- Ti3Sn [Cmcm], -4.5% biaxial strain in the (001) plane: vdW-DF-cx computed VBM–CBM gap 0.00 eV